First-principles data

Compound  Space group  System  Method  Result
TiMn2S4  Cm  ε_biax = -0.8% in the (001) plane  r2SCAN  total magnetic moment per atom 1.41 μB/atom
Ga5PAs4  Imm2  -  r2SCAN  average volume per atom 22.2 Å³/atom
Ga3Co2Fe  P4/mmm  ε_biax = +1% in the (001) plane  r2SCAN  spin polarization P close to the Fermi level -10.53 %; largest atomic spin magnetic moment 1.955 Bohr magnetons
C8H8BrNSe2  P21  -  r²SCAN+D3(BJ)  ΔE_f -0.01 eV per atom